Computed values

a Ge vacancy near the interface of SiO2 on Si0.75Ge0.25(001) strained to Si, 6.1 Å into the Si0.75Ge0.25 from interface 2, at a site bonded to 1 Ge + 3 Si by TASK (remark: one site in one model; a nearby site is lower; a lower state of another sort isn't counted; not converged with the cell's size; the same calculation in HSE06 missed its lab check) → 0/-1 CTL relative to the Si₀.₇₅Ge₀.₂₅ VBM 0.31 eV, -1/-2 CTL relative to the Si₀.₇₅Ge₀.₂₅ VBM 0.57 eV